We ran rev-vdW-DF2 on the dissociation of adsorbed Mo(PF3)6 to adsorbed Mo(PF3)5 and PF3 on the Mo(110) surface with CO preadsorbed at a coverage of 8.0 nm⁻² (1.75 nm² surface supercell) and found that its Mo-P separation at the saddle point for the dissociating bond is 3.75 Å, its magnitude of the imaginary frequency at the transition state in the rigid-slab approximation is 31 cm-1, its total net Bader charge of the adsorbed species in the TS geometry is -0.01 e and its ΔZPE‡ (forward) is -0.05 eV.